Computed values

r²SCAN run on ordered CdSe0.25Te0.75 in Cmmm, no. 65, on the lattice of Ca4SeTe3 finished: N(E) within ~0.2 eV of EF = 0.483 states/eV per atom